DFT results

| compound | symmetry | case | functional | remark | result |
|---|---|---|---|---|---|
| AuCa2ClO2 | R-3m, rhombohedral | +1% equibiaxial strain in (0001) | LDA | - | ΔE vs. the undeformed cell 1.479 meV per atom; mean in-plane stress σ_∥ (positive = tensile) 1.330 GPa |
| AlBN2 | P-4m2 | -3% biaxial strain in the (110) plane | PBEsol | - | ΔE vs. the undeformed cell 23.54 meV per atom; mean in-plane stress σ_∥ (positive = tensile) -16.12 GPa |
| CdGeNSr2 | P21/m, monoclinic | -3% equibiaxial strain in (001) | PBEsol | doubtful | ΔE vs. the undeformed cell 14.15 meV per atom |
| AuO2Sb | R-3m, rhombohedral | -1% equibiaxial strain in (0001) | r²SCAN | - | ΔE vs. the undeformed cell 1.327 meV per atom; mean in-plane stress σ_∥ (positive = tensile) -1.091 GPa |
| TiNbMo14 | Cmmm | +1.5% uniaxial strain along [001] | r²SCAN | doubtful | ΔE vs. the undeformed cell 2.981 meV per atom |
| GST124 | R3m, rhombohedral | applied [1-100]–[0001] shear of +2.25% | LDA | - | ΔE vs. the undeformed cell 0.990 meV per atom; shear stress component 0.496 GPa |
| beta-mercury sulfide | - | +1.5% equibiaxial strain in (001) | LDA | - | ΔE vs. the undeformed cell 1.394 meV per atom; mean in-plane stress σ_∥ (positive = tensile) 0.621 GPa |
| As4Te3 | R-3m, rhombohedral | +1.6% equibiaxial strain in (0001) | PET-OMAD-S (machine-learned potential) | - | ΔE vs. the undeformed cell 2.834 meV per atom; mean in-plane stress σ_∥ (positive = tensile) 1.123 GPa |
| AuCs2H5 | I4mm, tetragonal | -1% equibiaxial strain in (001) | SevenNet-l3i5 (machine-learned potential) | - | ΔE vs. the undeformed cell 0.251 meV per atom; mean in-plane stress σ_∥ (positive = tensile) -0.181 GPa |
| Sn4GeSi3 | Cm | +1.6% biaxial strain in the (001) plane, other dimensions held | SevenNet-0 (machine-learned potential) | - | ΔE vs. the undeformed cell 4.691 meV per atom; mean in-plane stress σ_∥ (positive = tensile) 1.632 GPa |
| Mo2Nb3W3 | Cmm2, orthorhombic | uniaxial [100] strain of +2% | SevenNet-l3i5 (machine-learned potential) | - | ΔE vs. the undeformed cell 3.507 meV per atom; uniaxial stress (+ tensile, − compressive) 3.321 GPa |
| GaIn5Sb6 | C222, orthorhombic | ε_biax = +3% in the (010) plane, all other strains zero | MACE-MPA-0 (machine-learned potential) | - | ΔE vs. the undeformed cell 16.76 meV per atom; mean in-plane stress σ_∥ (positive = tensile) 2.410 GPa |
| GeNb3O6 | P6322, hexagonal | -0.8% equibiaxial strain in (0001) | SevenNet-l3i5 (machine-learned potential) | - | ΔE vs. the undeformed cell 1.476 meV per atom; mean in-plane stress σ_∥ (positive = tensile) -2.127 GPa |
| MoRu5 | Cmmm, orthorhombic | -1% equibiaxial strain in (001) | PET-OMat-S (machine-learned potential) | - | ΔE vs. the undeformed cell 3.352 meV per atom; mean in-plane stress σ_∥ (positive = tensile) -3.866 GPa |
| Al8AsN4P3 | Cm, monoclinic | uniaxial [010] strain of +1.5% | PBEsol | - | ΔE vs. the undeformed cell 1.613 meV per atom; uniaxial stress (+ tensile, − compressive) 2.507 GPa |
| CoMn2Pt5 | P3m1, trigonal | ε_biax = +3% in the (0001) plane, all other strains zero | PBEsol | doubtful | ΔE vs. the undeformed cell 34.04 meV per atom |